First-principles data

| compound | theory | remark | average coordination number of O |
|---|---|---|---|
| a-In-Al-Zn-O with an In:Al:Zn atomic ratio of 3:1:2 | r2SCAN | a learned potential made the glass; not checked against measurements | 3.63 |